Simulation summary

Q: What does PET-MAD corrected by r2SCAN give for hexagonal B4ScTi (#191) (temperature: 1600)?
A: The thermal expansion anisotropy (α_max − α_min along the cell axes) from 300 K to 1600 K in MD with a DFT-corrected potential is 1.9 ×10⁻⁶ K⁻¹.